First-principles data

Calculations on Na3BiO3 (sodium bismuth oxide) (space group I-43m) with hybrid DFT (HSE06) yield a high-frequency dielectric constant of 3.19, a refraction index of 1.79, a n_max − n_min of 0.000, a reflectance R (hν < E_g) of 0.080 and an α_e of 11.2 Å³ per formula unit.

Calculations on CaGeSeO6 (space group P312) (T/K = 600) with DFT (r2SCAN) yield an ω at 50% κ_ph accumulation (100 nm grains) of 113 cm⁻¹ and an ω at 90% κ_ph accumulation (100 nm grains) of 319 cm⁻¹.